Compound  Case  Method  Remark  Result
a-In-Ga-O (cation ratio In:Ga = 1:2)  Ga atom (bonded to 5 O at 1.81 to 2.03 Å), sample 8, generated by quenching, no defect introduced  HSE06 on r2SCAN geometries  such values missed their lab check; a learned potential made the glass  gallium-71 quadrupolar coupling C_Q -24.9 MHz
a-Ga-Zn-O (cation ratio Ga:Zn = 5:1)  Ga atom (bonded to 4 O at 1.81 to 1.88 Å) (the highest in coupling of 4 such), sample 6, generated by quenching, no defect introduced  HSE06 on r2SCAN geometries  such values missed their lab check; a learned potential made the glass  gallium-71 quadrupolar coupling C_Q 25.0 MHz
amorphous multicomponent oxide with In, Ga and Zn cations in a mole ratio of 1:4:1  Ga atom (bonded to 5 O; to 6 O without the defect; 2.46 Å from the defect) at an O vacancy holding one H (charge +1; as H on metal; the missing O was bonded to 1 In, 1 Ga and 2 Zn; nearest metals Zn at 1.9 Å, Zn at 1.9 Å, In at 2.2 Å, Ga at 2.5 Å and Ga at 3.6 Å)  r²SCAN  such values missed their lab check; a learned potential made the glass; the sign means little, as η is near 1  gallium-71 quadrupolar coupling C_Q -17.8 MHz; η_Q 1
a-In-Ga-O (cation ratio In:Ga = 1:5)  Ga atom (bonded to 4 O; 3.91 Å from the defect) at an O vacancy (charge +2; the missing O was bonded to 1 In and 2 Ga; nearest metals Ga at 2.5 Å, In at 2.7 Å, In at 3.4 Å, Ga at 3.6 Å and Ga at 3.7 Å)  LAK on r2SCAN geometries  such values missed their lab check; a learned potential made the glass; includes a lasting rearrangement of the glass  gallium-71 quadrupolar coupling C_Q 22.4 MHz
glassy Ga2O3  Ga atom (bonded to 4 O at 1.81 to 1.90 Å), sample 6, generated by quenching, no defect introduced  r²SCAN  such values missed their lab check; a learned potential made the glass  gallium-71 quadrupolar coupling C_Q -22.0 MHz; η_Q 0.34
a-Ga-Zn-O (cation ratio Ga:Zn = 2:1)  Ga atom (bonded to 5 O; 3.51 Å from the defect) at an O vacancy (charge +2; the missing O was bonded to 3 Ga; nearest metals Ga at 2.0 Å, Ga at 2.5 Å, Ga at 3.1 Å, Ga at 3.5 Å and Ga at 3.5 Å)  HSE06 on r2SCAN geometries  such values missed their lab check; a learned potential made the glass  gallium-71 quadrupolar coupling C_Q 22.0 MHz
amorphous multicomponent oxide with In, Ga and Zn cations in a mole ratio of 2:3:1  Ga atom (bonded to 4 O; 3.28 Å from the defect) at interstitial H (charge +1; as a hydroxyl; nearest metals Ga at 2.5 Å, In at 2.6 Å, Zn at 2.7 Å, In at 2.8 Å and Ga at 2.8 Å)  HSE06 on r2SCAN geometries  such values missed their lab check; a learned potential made the glass  gallium-71 quadrupolar coupling C_Q -16.2 MHz
a-In-Ga-O (cation ratio In:Ga = 1:1)  Ga atom (bonded to 4 O; 2.95 Å from the defect) at an O vacancy holding two H (charge 0; as two H on metals; the missing O was bonded to 2 In and 1 Ga; nearest metals Ga at 1.7 Å, In at 2.2 Å, In at 2.2 Å, In at 3.6 Å and Ga at 3.7 Å)  r²SCAN  such values missed their lab check; a learned potential made the glass  gallium-71 quadrupolar coupling C_Q 19.8 MHz; η_Q 0.35